Computed values

## SnPbCl<sub>6</sub> in Pmma, #51
optB88-vdW results
remark: doubtful
density of electronic states g(E) within roughly 0.4 eV on either side of the Fermi level: 0.623 states/eV per atom

## VMoS<sub>4</sub> in P-3m1, #164, -1% uniaxial strain along [1-100]
PBE+D3(BJ) results
density of electronic states g(E) within roughly 0.4 eV on either side of the Fermi level: 0.279 states/eV per atom
spin polarization P close to the Fermi level: -16.61 %
highest spin moment of any atom: 0.701 μ_B
strain energy: 1.110 meV atom⁻¹
longitudinal stress in uniaxial tension (+) or compression (−): -1.972 GPa

## TaZr<sub>2</sub>HfO<sub>8</sub> in Amm2, #38
GGA-PBE results
remark: doubtful: a missing or small moment may come from starting with too little spin, or none
density of electronic states g(E) within roughly 0.4 eV on either side of the Fermi level: 0.351 states/eV per atom

## VCrSe<sub>4</sub> in Imma, #74
r²SCAN results
density of electronic states g(E) within roughly 0.4 eV on either side of the Fermi level: 0.584 states/eV per atom
spin polarization P close to the Fermi level: 65.64 %
highest spin moment of any atom: 2.773 μ_B

## hercynite (iron aluminate), +1.5% biaxial strain in the (001) plane
GGA-PBEsol results
remark: doubtful: the average over energy may be far from the value at the Fermi level itself, and can even change the other way
density of electronic states g(E) within roughly 0.4 eV on either side of the Fermi level: 0.395 states/eV per atom

## Co<sub>6</sub>Nb<sub>7</sub> mu phase
RPBE results
density of electronic states g(E) within roughly 0.4 eV on either side of the Fermi level: 1.121 states/eV per atom

## MoVGe<sub>4</sub> in Pmc2<sub>1</sub>, #26
LDA+SOC results
density of electronic states g(E) within roughly 0.4 eV on either side of the Fermi level: 0.456 states/eV per atom

## Cr3SnO8 in C2/m, at 6 GPa
GGA-PBEsol results
density of electronic states g(E) within roughly 0.4 eV on either side of the Fermi level: 0.303 states/eV per atom
spin polarization P close to the Fermi level: 98.10 %
highest spin moment of any atom: 2.025 μ_B

## ordered W<sub>0.5</sub>Mo<sub>0.5</sub>N in P-6m2, #187
r²SCAN results
density of electronic states g(E) within roughly 0.4 eV on either side of the Fermi level: 0.360 states/eV per atom
energy per atom referenced to the P3m1-ordered phase with 6% unlike pairs: -3.342 meV atom⁻¹

## Mo<sub>3</sub>WS<sub>4</sub>Te<sub>4</sub> in Pm, #6, +1.5% biaxial strain in the (001) plane, other dimensions held
r2SCAN+D3(BJ) results
density of electronic states g(E) within roughly 0.4 eV on either side of the Fermi level: 0.308 states/eV per atom
strain energy: 6.308 meV atom⁻¹
mean in-plane normal stress in the tension-positive convention: 3.077 GPa

## Rh<sub>6</sub>MgP<sub>4</sub> in P-6m2, #187
r²SCAN results
density of electronic states g(E) within roughly 0.4 eV on either side of the Fermi level: 0.425 states/eV per atom

## cementite (Fe3C) in Pnma
RPBE results
density of electronic states g(E) within roughly 0.4 eV on either side of the Fermi level: 0.821 states/eV per atom
spin polarization P close to the Fermi level: -25.66 %
highest spin moment of any atom: 2.030 μ_B